Calculated properties

Q: What does r²SCAN+rVV10 give for the etch step Cl2(g) → Cl (on 1 Ga and 1 N) + Cl (on 1 Ga) (Cl2 breaking its Cl-Cl bond) on bare GaN(10-10) (0.99 nm² cell) (remark: not checked against measurements)?
A: The ΔE$_{rxn}$ for the same dissociation from isolated reactants to the lowest-energy product located (not necessarily the bonding shown in the equation) is -3.25 eV.

Q: What does ωB97M-V//r²SCAN+rVV10 give for the etch step *TiF2 + HF(g) → *TiF2-F + H (on 1 F) (HF splitting its H-F bond; once the site has reacted with 2 HF) on bare anatase TiO2(001) (1.28 nm² cell) (remark: not checked against measurements; an adsorbed atom ends beneath the surface; other bonds change too; the surface is metastable, as it has a lower form)?
A: The ΔE$_{rxn}$ for the same dissociation from isolated reactants to the lowest-energy product located (not necessarily the bonding shown in the equation) is -0.71 eV.

Task: estimate the r²SCAN+rVV10 result for the etch step CHF3(g) → CHF2 (on 1 S) + F (on 2 Mo) (CHF3 breaking its C-F bond) on monolayer MoS2, with one top S in 16 missing (1.40 nm² cell) (remark: not checked against measurements).
Answer: ΔE$_{rxn}$ for the same dissociation from isolated reactants to the lowest-energy product located (not necessarily the bonding shown in the equation) 0.70 eV

Task: estimate the rev-vdW-DF2//r²SCAN+rVV10 result for the etch step *GeCl2 + HCl(g) → *GeCl2-Cl + H (on 1 O) (HCl splitting its H-Cl bond; once the site has reacted with 2 HCl) on GeO$_2$(110) (rutile, P4_2/mnm, clean surface) (1.07 nm² cell) (remark: not checked against measurements; an adsorbed atom ends beneath the surface; other bonds change too; sensitive to the slab's thickness).
Answer: reaction energy of the same dissociation, from separated reactants to the lowest product found (bonding may differ from the equation) -0.90 eV

Q: What does HSE06-D3(BJ)//r²SCAN+rVV10 give for the etch step *HfF5 + HF(g) → *HfF5-F + H (on 1 O) (HF splitting its H-F bond) on amorphous-phase HfO$_2$, θ(F) = 6.7 nm⁻² (at a site where one Hf atom starts bonded to F at 1.89, F at 2.06, F at 2.09, F at 2.15, F at 2.16, O at 1.96 Å, 1.19 nm² cell) (remark: not checked against measurements; an adsorbed atom ends beneath the surface; one patch of a glass that a learned potential made; one site of one small amorphous model; the surface is metastable, as it has a lower form)?
A: The ΔE$_{rxn}$ for the same dissociation from isolated reactants to the lowest-energy product located (not necessarily the bonding shown in the equation) is -0.72 eV.